Simulation summary

| crystal | case | theory | remark | result |
|---|---|---|---|---|
| hydroxylated α-cristobalite SiO2(101) (single silanols, 4.9 OH/nm²) | C atom (in a molecule with no bond to the surface; bonded to H and 2 N; C-N 1.33 Å) of intact adsorbed 1,2,4-triazole, coverage 0.61 per nm² | PBEsol ΔSCF on r2SCAN+rVV10 geometries | its lab check passed, but had no case like this | C 1s binding energy (referenced to the vacuum level of the adsorbate-free surface, calibrated to one measured line) 292.93 eV |
| F-terminated amorphous Al2O3 (7.2 F nm⁻²) | C atom (bonded to H, O and 2 C) of intact adsorbed iPrOH, coverage 0.90 per nm² | r2SCAN ΔSCF on r2SCAN+rVV10 geometries | its lab check passed, but had no case like this; one small patch, and a learned potential made the glass; the surface is metastable, as it has a lower form | C 1s binding energy (referenced to the vacuum level of the adsorbate-free surface, calibrated to one measured line) 293.45 eV |
| bare Ru(0001) | C atom (bonded to 3 H and Si; one of 3 alike) of intact adsorbed SiMe3(OMe), coverage 0.99 per nm² | RPBE ΔSCF on r2SCAN+rVV10 geometries | its lab check passed, but had no case like this; the hole is probably overscreened in this small cell; a charge-transfer final state, so the main line may lie higher | C 1s binding energy (referenced to the Fermi level, calibrated to one measured line) 285.09 eV |
| bare Si(100) in the p(2×2) buckled-dimer reconstruction | C atom (bonded to 2 C and O) of intact adsorbed hexafluoroacetylacetone (enol), coverage 0.85 per nm² | r2SCAN ΔSCF on r2SCAN+rVV10 geometries | its lab check passed, but had no case like this; less sure, as electrons probably drifted into a level that the hole pulls down | C 1s binding energy (referenced to the vacuum level of the adsorbate-free surface, calibrated to one measured line) 291.70 eV |